Calculated properties

r2SCAN on r2SCAN+rVV10 geometries gives a surface W atom (bonded to 10 W, and to Si and Cl of the adsorbate; 0.1 Å above the adsorbate-free surface's top heavy atom; one of 2 alike) beside reacted SiHCl3 (split into Cl2HSi (on W) and Cl (on W)) on bare W(110) (coverage 0.88 per nm²) (remark: other products may be lower) a Bader charge of W (ground state) of 0.14 e, a Bader charge of W (with the core hole, counting its charge) of -0.47 e and a range of the initial-state W 4f7/2 shifts over the like atoms (highest less lowest) of 0.21 eV.